Within PBEsol, Zn diffusion along the Σ9 (221)[1-10] symmetric tilt grain boundary in fcc Al (remark: the same calculation in r2SCAN missed its lab check) is found to have a segregation energy, E_seg, with respect to the most stable bulk site in Al (negative for attraction) of -0.14 eV.